DFT results

We ran r2SCAN+rVV10 on a rearranged form of α-cristobalite SiO2(101) with NH2, after replacing 0.6 NH2 per nm² by Cl (simulation cell with a 1.63 nm² cross-section parallel to the surface) (remark: the surface is metastable, as it has a lower form) and found that its mean Bader charge (added Cl bonded to 1 Si) is -0.80 e and its mean Cl-Si bond length (added Cl bonded to 1 Si) is 2.047 Å. When a C atom (bonded to H, O and C, and to 2 Ru of the surface) of intact adsorbed butanal on pristine Ru(0001) (areal coverage of 0.99 per square nanometer) is calculated with PBEsol ΔSCF on r2SCAN+rVV10 geometries (remark: its lab check passed, but had no case like this), the core-level C 1s binding energy (from the Fermi level, calibrated to one measured line) is 285.69 eV. When polar orthorhombic (Pca21) HfO2 ((101) film at -2% biaxial strain, lowest unconstrained path found for polarization reversal in 32 formula units) is calculated with DFT (PBEsol) (remark: not checked against measurements; the saddle is unconfirmed; its saddle is one of uniform reversal), the switching barrier is 42.2 meV per formula unit. When an O atom (bonded to 2 In and 1 Zn; 3.06 Å from the defect) at interstitial H (charge -1; as H on metal; nearest metals Ga at 1.6 Å, In at 2.7 Å, Ga at 2.7 Å, Ga at 2.9 Å and Zn at 2.9 Å) in InGaZnO4 (amorphous, low density, 5.24 g/cm³) is calculated with r2SCAN meta-GGA (remark: such values missed their lab check; a learned potential made the glass; usually not the lowest form at this charge), the quadrupole coupling C_Q of ¹⁷O is 4.31 MHz and the field-gradient asymmetry η is 0.62. When a gallium–gallium defect pair (Ga_{Si}–Ga_{Si}) in diamond cubic Si (charge -1, spin 1/2, about D3d symmetry, nucleus: Si with 4 Si at 2.34 to 2.36 Å, 3.88 Å from the atom with the most spin, mean of 12 alike) is calculated with HSE06 hybrid DFT (remark: the isotropic part lacks core polarization), the isotropic ²⁹Si hyperfine coupling a is 1.11 MHz and the axial ²⁹Si hyperfine coupling b (A∥ = a + 2b) is 0.15 MHz. We ran transition-state theory on rev-vdW-DF2//r2SCAN+rVV10 on tricarbonyl(2,3-dimethylbutadiene)ruthenium adsorbed on Mo(110), with half a layer of O in threefold hollows (2×1) (1.12 nm² cell, gas at 10 Pa) (remark: not checked against measurements; includes a rearrangement of the surface) and found that its log10 of the equilibrium fractional coverage by the intact molecule, ignoring reactions (250 °C) is 0.0.